{"compound": "arsenic-substituted Al0.67Sc0.33N in the layered hexagonal structure held planar, with 2.08% of anion sites occupied by As", "system": "fully relaxed, single Al32Sc16N47As SQS", "method": "PBEsol", "remark": "not checked against measurements", "lattice constant a [Å]": 3.445, "cell length c [Å]": 4.333}